Simulation summary

RPBE predicts that Zn on Co's site next to a vacancy of Co in hcp Co [P63/mmc] (in the lowest form on its migration path) has a local moment on the solute of -0.1 μB and a change in the total moment from the defect of -3.4 μB.
DFT-r2SCAN predicts that Mn on Au's site in Au [Fm-3m] has a local moment on the solute of 4.3 μB and a change in the total moment from the defect of 4.5 μB.
DFT-r2SCAN predicts that the Re_Ag defect in Ag has a local moment on the solute of 2.2 μB and a change in the total moment from the defect of 2.5 μB.
DFT-r2SCAN gives Mn on Al's site next to a vacancy of Al in Al [Fm-3m] (in the lowest form on its migration path) a local moment on the solute of 3.3 μB and a change in the total moment from the defect of 3.3 μB.
DFT-PBEsol gives the Mo_Ni defect in Ni a local moment on the solute of -0.2 μB and a change in the total moment from the defect of -5.4 μB.
DFT-r2SCAN predicts that a nearest-neighbor Zn_Ti–V_Ti pair in alpha-Ti (most stable configuration on the diffusion path) has a local moment on the solute of 0.0 μB and a change in the total moment from the defect of 0.8 μB.
RPBE gives the Au_Fe defect in bcc Fe a local moment on the solute of 0.2 μB and a change in the total moment from the defect of 1.5 μB.
RPBE predicts that Mn on Nb's site next to a vacancy of Nb in Nb [Im-3m] (in the lowest form on its migration path) has a local moment on the solute of 0.0 μB and a change in the total moment from the defect of 0.0 μB.
DFT-r2SCAN predicts that the Cr_Cu defect in Cu has a local moment on the solute of 3.4 μB and a change in the total moment from the defect of 4.1 μB.